Fe2CoPd (space group P4/mmm, #123), (110) surface plane, 3.9 Å film / DFT (PBE) / mean distance to the nearest neighbour: 2.411 Å / distance between the film's outermost nuclei: 1.962 Å / shortest distance between two atoms: 2.331 Å
ordered InP0.8As0.2 (space group R3m, #160) / GFN1-xTB (tight binding) / bulk modulus: 64 GPa
hafnium oxide (space group P-3m1, #164), 2D sheet, 3 layers / DFT (r2SCAN) / electron affinity: 3.05 eV [observed: HfO2 (phase not stated): electron affinity = 2.7 eV]
cubic SrSnO3 (space group Pm-3m), neutral Li interstitial, 40-atom cell, from the pure elements / PBE+D3(BJ) / defect formation energy: 0.22 eV